compound  space group  system  method  remark  result
monoclinic intermetallic Au2TlBi2 (20-1) surface  C2/m  -  RPBE  relaxed again to a c axis 6% longer than its try's  ΔE_H (RPBE) 0.55 eV; ΔE_S (RPBE) -0.05 eV; hydrogen adsorption energy minus sulfur adsorption energy calculated with the RPBE functional 0.60 eV
AgMnVO4  Pnma  neutral Mn vacancy, Mn-rich  r2SCAN+U  -  formation energy E_f 4.41 eV
orthorhombic magnesium gallium oxide (Mg2Ga2O5)  Pbcm  -  r²SCAN  -  formation energy -2.36 eV/atom
δ-cesium tin iodide (110) surface  -  -  r2SCAN+rVV10  -  surface energy per unit area 0.23 J/m²
tetragonal sodium gadolinium oxide (NaGdO2)  I41/amd  -  r2SCAN+U, at the ground state's structure  -  estimated depth of the Ce³⁺ 5d level below the conduction band edge -0.08 eV
Ba3Au4Ga4  Immm  -  r²SCAN  -  net spin moment 0.00 μ_B/atom
orthorhombic platinum vanadium telluride (PtVTe5)  Cmcm  spin-unpolarized  r2SCAN+rVV10  -  density 7.82 g/cm3; cohesive energy Ec 3.68 eV/atom; total DOS at the Fermi energy 0.226 per eV per atom
monoclinic Ca2Ta2O7 (calcium pyrotantalate)  P21/c  -  r²SCAN  -  net spin moment 0.00 μ_B/atom
monoclinic zinc aluminum telluride (Zn3Al2Te6)  C2  (21-1) surface plane  r²SCAN  -  surface energy per unit area 0.38 J/m²
LiHg2AlTe4  Pmn21  -  HSE  -  theoretical min. direct gap 1.58 eV; theoretical band gap in the presence of spin-orbit coupling 1.28 eV
monoclinic ordered Ag2Te0.5Se0.5  P21  -  r²SCAN  -  density 7.61 g/cm3; cohesive energy Ec 2.81 eV/atom
trigonal barium magnesium arsenide (BaMg5As4)  P-3m1  -  r²SCAN  -  net spin moment 0.00 μ_B/atom